Simulation summary

We ran AM05 on ordered Hf0.5Zr0.5O2 (space group No. 31) (remark: doubtful: it includes the strain energy of another functional's geometry) and found that its energy of mixing from HfO2 and ZrO2 in the Pnma structure is 0.812 meV/atom.